[r²SCAN+rVV10] rhombohedral MoS2(0001) deposited on cubic GeTe(111): work per unit area to separate the interface into two free surfaces = 0.32 J/m^2, d_min (film–substrate) = 2.97 angstrom, interface dipole (ID) = 0.21 eV
[r²SCAN+rVV10] Fm-3m GeTe(110) on Pnma LaInO3(001): work per unit area to separate the interface into two free surfaces = 1.13 J/m^2, d_min (film–substrate) = 1.88 angstrom
[r²SCAN+rVV10] cubic ScSe(100) deposited on fcc Ni(100): work per unit area to separate the interface into two free surfaces = 2.56 J/m^2, d_min (film–substrate) = 2.27 angstrom, contact potential difference (CPD) = -2.04 eV
[r²SCAN+rVV10] cubic Lu2Ti2O7(110) deposited on orthorhombic FeSe2(010): work per unit area to separate the interface into two free surfaces = 0.76 J/m^2, d_min (film–substrate) = 2.10 angstrom, interface dipole (ID) = -0.88 eV
[r²SCAN+rVV10] orthorhombic Fe3C(010) deposited on orthorhombic YCrO3(110) (remark: this method failed a lab check: work of separation): work per unit area to separate the interface into two free surfaces = 1.87 J/m^2
[r²SCAN+rVV10] rhombohedral Y2C(0001) deposited on MgCu2-type HfMo2(111): work per unit area to separate the interface into two free surfaces = 3.12 J/m^2, d_min (film–substrate) = 2.95 angstrom, contact potential difference (CPD) = -0.68 eV
[r²SCAN+rVV10] hexagonal InN(10-10) deposited on anosovite-type Ta3N5(110): work per unit area to separate the interface into two free surfaces = 2.64 J/m^2, d_min (film–substrate) = 2.07 angstrom, interface dipole (ID) = -0.43 eV
[r²SCAN+rVV10] cubic CdSe(110) deposited on orthorhombic Gd3GaO6(110): work per unit area to separate the interface into two free surfaces = 0.66 J/m^2, d_min (film–substrate) = 2.23 angstrom, interface dipole (ID) = 1.21 eV
[r²SCAN+rVV10] pyrite-type PdSb2(100) deposited on tetragonal K2UO4(001) (remark: this method failed a lab check: work of separation): work per unit area to separate the interface into two free surfaces = 0.29 J/m^2
[r²SCAN+rVV10] hexagonal Ta4AlC3(0001) deposited on trigonal Sb2Te(0001): work per unit area to separate the interface into two free surfaces = 1.82 J/m^2, d_min (film–substrate) = 2.73 angstrom, contact potential difference (CPD) = 0.59 eV
[r²SCAN+rVV10] cubic GaAs(110) deposited on hexagonal WS2(0001): work per unit area to separate the interface into two free surfaces = 0.25 J/m^2, d_min (film–substrate) = 3.38 angstrom, interface dipole (ID) = -0.05 eV
[r²SCAN+rVV10] cubic PbS(100) deposited on cubic ZnS(110): work per unit area to separate the interface into two free surfaces = 0.36 J/m^2, d_min (film–substrate) = 2.35 angstrom, interface dipole (ID) = -0.80 eV
[r²SCAN+rVV10] double-layer BaSnF4: energy per unit area required to separate the layers = 0.32 J/m^2, shear stiffness = 19.7 GPa/nm, vertical separation Δz from the lower layer's top atom to the upper layer's bottom atom = 2.601 angstrom
[r²SCAN+rVV10] cubic CoSi2(111) deposited on monoclinic Y2SiO5(20-1) (remark: this method failed a lab check: work of separation): work per unit area to separate the interface into two free surfaces = 1.28 J/m^2
[r²SCAN+rVV10] Fd-3m ZrW2(100) on Cmcm InI(010) (remark: this method failed a lab check: work of separation): work per unit area to separate the interface into two free surfaces = 2.19 J/m^2
[r²SCAN+rVV10] I-42d AgInS2(110) on I-42d CuGaSe2(110): reversible work per unit area to separate the interface into two free surfaces = 1.17 J/m^2, closest approach of atoms across the junction = 2.26 angstrom, interfacial dipole step Δ_dip = 0.13 eV
[r²SCAN+rVV10] Ni(001) on AlF3(01−12) (rhombohedral trifluoride structure) (remark: this method failed a lab check: a work of adhesion's change between two substrates): reversible work per unit area to separate the interface into two free surfaces = 0.55 J/m^2, min(W_sep, 2γ_metal) = 0.55 J/m^2, contact angle (CA) = 144 deg
[r²SCAN+rVV10] F-43m BN(100) on C2/c SrGeO3(11-1): work per unit area to separate the interface into two free surfaces = 1.41 J/m^2, d_min (film–substrate) = 1.37 angstrom, interface dipole (ID) = 1.23 eV
[r²SCAN+rVV10] cubic AlAs(110) deposited on orthorhombic Sb2Se3(100): work per unit area to separate the interface into two free surfaces = 0.43 J/m^2, d_min (film–substrate) = 2.53 angstrom, interface dipole (ID) = 0.64 eV
[r²SCAN+rVV10] trigonal HfS2(0001) deposited on cubic CdSe(110): work per unit area to separate the interface into two free surfaces = 0.22 J/m^2, d_min (film–substrate) = 3.32 angstrom, interface dipole (ID) = -0.01 eV
[r²SCAN+rVV10] Au(001)/Si3N4(10−10) (β-silicon nitride type) (remark: this method failed its lab check): reversible work per unit area to separate the interface into two free surfaces = 1.83 J/m^2, min(W_sep, 2γ_metal) = 1.83 J/m^2, contact angle (CA) = 72 deg
[r²SCAN+rVV10] cubic ZnSe2(100) deposited on tetragonal LaOF(001): work per unit area to separate the interface into two free surfaces = 0.80 J/m^2, d_min (film–substrate) = 2.07 angstrom, interface dipole (ID) = 0.00 eV
[r²SCAN+rVV10] tetragonal AgAlS2(101) deposited on half-Heusler TaRuSb(110): work per unit area to separate the interface into two free surfaces = 1.72 J/m^2, d_min (film–substrate) = 2.45 angstrom, interface dipole (ID) = 0.33 eV
[r²SCAN+rVV10] P21212 Pd7Se4(100) on I-42m Ag2ZnSnS4(103) (remark: this method failed a lab check: work of separation): work per unit area to separate the interface into two free surfaces = 1.50 J/m^2